Computed values

Q: What does r2SCAN+rVV10 give for TiCl4(ads) on bare α-phase Al2O3(0001) (coverage 0.73 per nm², intact) (remark: partly dissociated, with a bond stretched by over 18%)?
A: The shortest bond from adsorbate Cl to surface Al is 2.21 angstrom, the shortest bond from adsorbate Ti to surface O is 1.96 angstrom and the largest change in Ti–Cl bond distance upon adsorption is 0.490 angstrom.